Calculated properties

DFT (r2SCAN) run on Ca3Pt3Ge (C2/m) finished: C46 = 5.6 GPa